DFT results

[TASK] near-interfacial O_i defect in an a-Al2O3/a-In3GaZn2O8 stack, 6.2 Å deep in amorphous In3GaZn2O8 measured from interface 2, +2 state with 1 In and 2 O neighbours, -2 state with 2 In and 1 Zn neighbours (remark: one site in one model; the glass itself may hold the carrier; the defect moves or rebonds away from this site; not converged with the cell's size; its depth differs with its charge; the same calculation in HSE06 missed its lab check): E(0/-2) − E_V, with E_V of amorphous In3GaZn2O8 = 0.61 eV
[r2SCAN] O vacancy with added N near the amorphous HfO2/amorphous In3GaZn2O8 interface, 0.5 Å into the a-In3GaZn2O8 from interface 1 (remark: one site in one model; a metastable level in HSE06; the glass itself may hold the carrier; the passivant doesn't stay bonded at the defect; the defect moves or rebonds away from this site; includes a wider rearrangement of the stack; its depth differs with its charge; the same calculation in HSE06 missed its lab check): E(+4/+3) − E_V, with E_V of amorphous In3GaZn2O8 = 0.45 eV